[r2SCAN+rVV10] La5Bi4As (I4/mmm): absorption cross section per particle volume (C_abs/V) for a small sphere immersed in water, 400 to 700 nm = 10 μm²/μm³, absorption cross section per particle volume (C_abs/V) for a small sphere immersed in water, 700 to 1350 nm = 4.8 μm²/μm³
[r2SCAN meta-GGA] rhombohedral V2Mo2Al3 (R-3m, #166): absorption cross section per particle volume (C_abs/V) for a small sphere immersed in water, 400 to 700 nm = 11 μm²/μm³, absorption cross section per particle volume (C_abs/V) for a small sphere immersed in water, 700 to 1350 nm = 3.7 μm²/μm³
[r2SCAN meta-GGA] orthorhombic CaAu2Al (Pnma, #62): absorption cross section per particle volume (C_abs/V) for a small sphere immersed in water, 400 to 700 nm = 20 μm²/μm³, absorption cross section per particle volume (C_abs/V) for a small sphere immersed in water, 700 to 1350 nm = 4.5 μm²/μm³
[r2SCAN meta-GGA] tetragonal Li2IrPtCd2In2 (P-4m2, #115): absorption cross section per particle volume (C_abs/V) for a small sphere immersed in water, 400 to 700 nm = 29 μm²/μm³, absorption cross section per particle volume (C_abs/V) for a small sphere immersed in water, 700 to 1350 nm = 3.3 μm²/μm³
[r2SCAN meta-GGA] Y4Ru3Pt (Pmmm): absorption cross section per particle volume (C_abs/V) for a small sphere immersed in water, 400 to 700 nm = 20 μm²/μm³, absorption cross section per particle volume (C_abs/V) for a small sphere immersed in water, 700 to 1350 nm = 6.4 μm²/μm³
[r2SCAN meta-GGA] tetragonal BaMnGe (P4/nmm, #129): absorption cross section per particle volume (C_abs/V) for a small sphere immersed in water, 400 to 700 nm = 14 μm²/μm³, absorption cross section per particle volume (C_abs/V) for a small sphere immersed in water, 700 to 1350 nm = 3.6 μm²/μm³
[r2SCAN meta-GGA] tetragonal PdAgSn (P4/nmm, #129): absorption cross section per particle volume (C_abs/V) for a small sphere immersed in water, 400 to 700 nm = 21 μm²/μm³, absorption cross section per particle volume (C_abs/V) for a small sphere immersed in water, 700 to 1350 nm = 4.0 μm²/μm³
[r2SCAN meta-GGA] orthorhombic ErReB4 (Pbam, #55): absorption cross section per particle volume (C_abs/V) for a small sphere immersed in water, 400 to 700 nm = 12 μm²/μm³, absorption cross section per particle volume (C_abs/V) for a small sphere immersed in water, 700 to 1350 nm = 5.0 μm²/μm³
[r2SCAN meta-GGA] tetragonal FePt (I41/amd, #141): absorption cross section per particle volume (C_abs/V) for a small sphere immersed in water, 400 to 700 nm = 12 μm²/μm³, absorption cross section per particle volume (C_abs/V) for a small sphere immersed in water, 700 to 1350 nm = 4.8 μm²/μm³
[r2SCAN meta-GGA] hexagonal TaMoIr6 (P-6m2, #187): absorption cross section per particle volume (C_abs/V) for a small sphere immersed in water, 400 to 700 nm = 6.2 μm²/μm³, absorption cross section per particle volume (C_abs/V) for a small sphere immersed in water, 700 to 1350 nm = 3.4 μm²/μm³
[r2SCAN meta-GGA] tetragonal ZrTi2Co (P4/mmm, #123): absorption cross section per particle volume (C_abs/V) for a small sphere immersed in water, 400 to 700 nm = 12 μm²/μm³, absorption cross section per particle volume (C_abs/V) for a small sphere immersed in water, 700 to 1350 nm = 4.5 μm²/μm³
[r2SCAN meta-GGA] Zr8C3Sb2N3 (P-3m1): absorption cross section per particle volume (C_abs/V) for a small sphere immersed in water, 400 to 700 nm = 21 μm²/μm³, absorption cross section per particle volume (C_abs/V) for a small sphere immersed in water, 700 to 1350 nm = 4.5 μm²/μm³
[r2SCAN meta-GGA] tetragonal La2ScAlO (P4/mmm, #123): absorption cross section per particle volume (C_abs/V) for a small sphere immersed in water, 400 to 700 nm = 18 μm²/μm³, absorption cross section per particle volume (C_abs/V) for a small sphere immersed in water, 700 to 1350 nm = 5.2 μm²/μm³
[r2SCAN meta-GGA] ScZrNiPt (F-43m): absorption cross section per particle volume (C_abs/V) for a small sphere immersed in water, 400 to 700 nm = 21 μm²/μm³, absorption cross section per particle volume (C_abs/V) for a small sphere immersed in water, 700 to 1350 nm = 7.6 μm²/μm³
[r2SCAN meta-GGA] SrRhSb (Pnma): absorption cross section per particle volume (C_abs/V) for a small sphere immersed in water, 400 to 700 nm = 22 μm²/μm³, absorption cross section per particle volume (C_abs/V) for a small sphere immersed in water, 700 to 1350 nm = 10 μm²/μm³
[r2SCAN meta-GGA] tetragonal Tb2Ni2In (P4/mbm, #127): absorption cross section per particle volume (C_abs/V) for a small sphere immersed in water, 400 to 700 nm = 18 μm²/μm³, absorption cross section per particle volume (C_abs/V) for a small sphere immersed in water, 700 to 1350 nm = 5.4 μm²/μm³